Crystal; Space group; System; Theory; Remark; Result
TiWPt2Si4; P4/mmm; neutral W vacancy, 32-atom cell, from the pure elements; HSE06; doubtful: it includes the strain energy of another functional's geometry; E_form 1.1 eV
AlCd₂CuS₄; I4̄, No. 82; -; r2SCAN; -; K0 72 GPa
Zn₂Rh₃Mo; P4/mmm, No. 123; (110)-oriented surface, 4.0 Å thick film; r2SCAN; -; density of states N(E) averaged over approximately EF ± 0.2 eV 0.847 states/eV per atom
y-Y₂Si₂O₇; -; Nb incorporated on the Si sublattice (site 2 of 2), substitution level 1/8; DD-r2SCANH; -; "computed energy separation between the highest filled and lowest empty states 4.225 eV; total spin moment ms of the cell 1 μB; maximum local spin moment 0.389 μB"
tetragonal scheelite VBiO₄; -; Zr incorporated on the Bi sublattice, substitution level 1/4; r2SCAN; -; "total spin moment ms of the cell 1 μB; maximum local spin moment 0.733 μB"
CuAlGe; F-43m; (110) surface, 8.1 Å film; r2SCAN+D3(BJ)-ATM+SOC; -; E_surf 1.2 J m⁻²
GeSi₃; P4̄m2, No. 115; P incorporated on the Si sublattice (site 3 of 4), substitution level 1/24; PBEsol; -; substitutional energy 0.1 eV
cubic double perovskite InKCs₂Cl₆; -; (110)-oriented surface, 15.4 Å thick film; PBEsol; -; computed band gap 3.4 eV
Sc₄NS; C2/m, No. 12; -; r2SCAN; -; cell volume per atom 18 Å^3/atom
Pt₂CaB₂C; I4/mmm, No. 139; neutral C-site vacancy, vs. pure elements, 30 atoms/cell; r2SCAN+SOC; doubtful: it includes the strain energy of another functional's geometry; E_form 1.0 eV
PdIrGe₂; Pmn2₁, No. 31; neutral B at an interstitial site, vs. pure elements, 32 atoms/cell; PBEsol; -; E_form 1.9 eV
GaSrBa₂; P4/mmm, No. 123; -; r2SCAN; -; cell volume per atom 47 Å^3/atom